First-principles data

MVS predicts that the (100) BaMg₂Si₂ surface (space group I4/mmm) (6.9 Å thick layer) has an electron work function of 3.50 eV.
HSE03 gives ErNiAl (space group P-62m) a theoretical VBM–CBM gap of 0.00 eV.
PBEsol gives the (11-20) surface of Ir3Co4 (space group R-3m) (5.2 Å film) a surface energy per unit area of 2.98 J m⁻².
vdW-DF3-opt2 gives the (110) BSi₂As surface (space group I4̄2d) (9.0 Å thick layer) a theoretical VBM–CBM gap of 0.00 eV.
LDA predicts that the (110) MnAl₄ surface (space group I4/m) (4.4 Å thick layer) has a mean density of states in a window of roughly ±0.2 eV centred on EF of 0.541 states/eV per atom, a near-EF spin polarization of -13.35 % and a max. atomic spin moment ms of 2.018 Bohr magnetons.
rMS-RPBEl predicts that TiCl₃ (titanium trichloride) (space group C2/c) has a max. atomic spin moment ms of 0.874 Bohr magnetons.
PBEsol gives the (101̄0) Pd₃AgCu₂ surface (space group P3̄m1) (4.7 Å thick layer) an electron work function of 5.01 eV.
r2SCAN predicts that a neutral barium vacancy (V_{Ba}) (site 2 of 3) in Ba₃Mn₂CoO₉ (space group R3m) (supercell of 30 atoms) has a mean density of states in a window of roughly ±0.4 eV centred on EF of 0.266 states/eV per atom, a near-EF spin polarization of -73.49 %, a net μ_spin per cell of 4 Bohr magnetons and a max. atomic spin moment ms of 2.541 Bohr magnetons.
HSE06 gives the (110) Y₂SbTe surface (space group P4/mmm) (18.3 Å thick layer) (remark: doubtful: it includes the strain energy of another functional's geometry) a surface energy per unit area of 0.47 J m⁻².
HISS gives a neutral hafnium vacancy (V_{Hf}) (7-fold site) in Hf₅CuSb₃ (space group P6₃/mcm) (supercell of 36 atoms) a mean density of states in a window of roughly ±0.4 eV centred on EF of 0.434 states/eV per atom.
PBEsol gives the (010) face of Na₂CN₂ (disodium cyanamide) (space group C2/m) (9.9 Å thick layer) an electron affinity χ of 1.47 eV.
SevenNet-l3i5 (machine-learned potential) predicts that ZrCr₃Mo₃P₄ (space group P6̄m2) has an average volume per atom of 14.1 Å^3/atom.
PBEsol gives the (100) face of TiSi (titanium monosilicide) (space group Cmmm) (5.4 Å thick layer) an electron work function of 3.97 eV.
r2SCAN+SOC gives substitutional barium on the strontium site (Ba_{Sr}) (site 1 of 2) in SrAuP (space group P6̄m2) (substituted fraction x = 1/12) (remark: doubtful: it includes the strain energy of another functional's geometry) a substitutional energy of 0.12 eV.
r2SCAN predicts that a neutral carbon-on-sulfur antisite defect (C_{S}) in Hf₄C₃S (space group P6₃/mmc) (supercell of 48 atoms) has a mean radial shift ⟨Δr⟩ of the defect's first neighbours (negative if inward) of -0.182 Å and a max. displacement of host atoms of 0.186 Å.
PBEsol predicts that L12 Fe₃Ge (remark: doubtful) has a near-EF spin polarization of -54.29 %.
HISS gives the (100) MnBiS₂Br surface (space group C2/m) (18.7 Å thick layer) (remark: not the ground state) a theoretical VBM–CBM gap of 1.66 eV.
PET-OMat-S (machine-learned potential) gives CaMgLa₄Zn₆ (space group I4/mmm) a bulk modulus K of 40 GPa.
HISS gives a (010) film of HfAuN (about 10 Å thick (on the ordered crystal's own axes), with Cu for the outermost Au) an electron work function of 3.27 eV.
HSE06 predicts that the (110) Mg₄CuO₅ surface (space group I4/mmm) (4.2 Å thick layer) (remark: doubtful: it includes the strain energy of another functional's geometry) has a surface energy per unit area of 0.76 J m⁻².
MACE-MPA-0 (machine-learned potential) predicts that BaSrSnTiO₆ (space group F4̄3m) has an average volume per atom of 13.4 Å^3/atom.
HSE06 predicts that In₃Al₄P₂As₅ (space group Cm) has a theoretical width of the largest electronic gap close to EF of 2.023 eV and a theoretical energy gap between occupied and unoccupied states of 2.023 eV.
HSE06 gives a neutral palladium interstitial (Pdᵢ) in SrPd₃Au₂ (space group P6/mmm) (relative to the pure elements, supercell of 36 atoms) (remark: doubtful: it includes the strain energy of another functional's geometry) a formation enthalpy of 0.35 eV.
HSE06 gives a neutral oxygen vacancy (V_{O}) (site 1 of 3) in BaSrGa₄O₈ (space group Imm2) (supercell of 28 atoms) a theoretical width of the largest electronic gap close to EF of 4.094 eV and a theoretical energy gap between occupied and unoccupied states of 4.094 eV.
HSE06 predicts that a neutral gallium vacancy (V_{Ga}) (site 4 of 4) in In₃Ga₄PAs₆ (space group P1) (supercell of 28 atoms) has a theoretical energy gap between occupied and unoccupied states of 0.000 eV.
r2SCAN predicts that NiAlGe (space group F-43m) has a length of lattice vector a of 5.591 Å.
HISS gives the (110) Lu₂Zr₂O₇ surface (space group C2/m) (5.4 Å thick layer) (remark: doubtful: it includes the strain energy of another functional's geometry) a surface energy per unit area of 1.25 J m⁻².
HSE06 gives HfTiZr6Pd4 (space group I4mm) an enthalpy of formation of -0.54 eV per atom.
PBEsol predicts that KNa₃H₄S₄ (space group P1) has a theoretical VBM–CBM gap of 3.00 eV.
HSE06 gives the (010) surface of ZrWMoN2 (space group Cc) (7.8 Å film) a theoretical VBM–CBM gap of 0.00 eV.
PBEsol gives a (100) film of Ta4Cr (about 7 Å thick ({210} on the underlying cubic axes), with V for the outermost Ta) an electron work function of 4.03 eV.
BEEF-vdW gives HfZrTi₂S₈ (space group P2/m) a theoretical VBM–CBM gap of 0.48 eV.